According to r2SCAN, Li6PdZn2 (R-3m) has a ρ of 3.50 g cm⁻³, a decomposition energy (negative if stable) of 22 meV per atom, an E_coh of 2.04 eV per atom and a total density of states (TDOS) at EF of 0.32 per eV per atom.
At the PBEsol level, Zr2S3 (C2/m) shows a ρ of 4.71 g cm⁻³, a decomposition energy (negative if stable) of -18 meV per atom and a total density of states (TDOS) at EF of 0.44 per eV per atom. As measured, Zr2S3 (cubic) has a density of 4.29 g/cm³ (theoretical density).
According to r²SCAN+U, Sr₂Fe₂O₅ (#69) has a ρ of 4.94 g cm⁻³ and a decomposition energy (negative if stable) of 27 meV per atom.
At the HSE06 level, Cs₄AsH (#47) shows a ρ of 2.63 g cm⁻³ and a decomposition energy (negative if stable) of 338 meV per atom.